First-principles data

| Compound | Space group | Case | Functional | Result |
|---|---|---|---|---|
| MgLi2GeSe4 | I-42m | - | PET-MAD-S 1.6 (machine-learned potential) | volume 24 Å³ per atom |
| VCo2 | Immm | on the lattice of VPt2 | PET-OMat-S (machine-learned potential) | bulk modulus 98 GPa |
| BaSiS3 | C2/m | - | EV93 | mean electronic relative permittivity 4.438; long-wavelength refractive index (mean over directions) 2.107 |
| C5FeSe5 | C2/c | +2% biaxial strain in the (100) plane | DFT (r2SCAN) | electron effective mass 2.70 electron masses |